A nanosheet of Al6Te2SSe3 was studied in DFT (PBEsol) (remark: doubtful: the cell and its end members may not have kept one structure), where its energy of mixing from Al2TeSe and Al2SSe as such sheets equals -11.11 meV/atom.